1. hexagonal diamond Si (space group P63/mmc, no. 194), +2.25% shear strain between [11-20] and [0001]: vdW-DF3-opt1 hole mass (harmonic mean over directions) 0.266 m_e, energy relative to the unstrained cell 1.516 meV/atom, shear stress 1.070 GPa [observed: unstrained Si (Fd-3m): hole mass = 0.537 m_e]